DFT results

Crystal, Symmetry, Case, Method, Result
LaMn2Al2C, P4/mmm, -, HSE06, density of states within about 0.4 eV of the Fermi energy 0.361 states/eV per atom; spin polarisation in the vicinity of the Fermi level -4.79 %; highest spin moment of any atom 3.414 μ_B
ordered AlP0.25As0.75, Pmm2, "ε_[001] = -3%, uniaxial", PET-MAD-S 1.6 (machine-learned potential), atomic volume 22 Å^3/atom